DFT results

Crystal	Symmetry	System	Method	Result
χ-WCo3(20-21) surface	-	-	r2SCAN	E_vac − E_F 4.91 eV
AgIn2SbTe2	Cm	carriers: holes	HSE06 with spin-orbit coupling where it matters, averaged at 300 K, over all directions	average hole effective mass (HSE06) 0.37 mₑ
SrPd3In2	P6/mmm	-	r2SCAN	mean atomic volume 21.1 Å³/atom
Ca9Sn3O2	P-3m1	-	HSE06	calculated minimum direct energy gap 0.63 eV; calculated band-gap energy (incl. SOC) 0.51 eV
Cd5OS4	I-4m2	P on S's site	the study of a defect (r2SCAN, along one configuration coordinate)	Huang-Rhys factor of the defect 10.5; room-temperature linewidth of the acceptor emission band 0.31 eV
LiRh2Si2(2 0 1) surface	P4/mbm	-	PBEsol	E_vac − E_F 4.59 eV
CaPb3Te4	Pm-3m	temperature: 300, doping: 20	r2SCAN	complexity factor (n-type, 10²⁰ carriers/cm³, 300 K) 1.7; thermoelectric power factor (PF) anisotropy ratio, best/worst axis, with electron doping optimized for the best axis (T = 300 K) 1.0; p-type N_v*K* at room temperature and a carrier density of 10²⁰ cm⁻³ 6.2; ratio of the maximum p-type power factor along the best axis to the worst-axis power factor at the same carrier concentration and 300 K 1.0
Rb2US4	I4/mmm	-	r2SCAN+rVV10	rigidity modulus 14 GPa; Young's modulus E 37 GPa